DFT results

formula	symmetry	theory	result
CrRu3Ga2	#123	DFT-r2SCAN	enthalpy of formation -0.23 eV atom⁻¹
BaPdSnSb	#63	r2SCAN+rVV10	Im ε_inter at ħω = 3 eV 7.5; Im ε_inter at ħω = 5 eV 6.7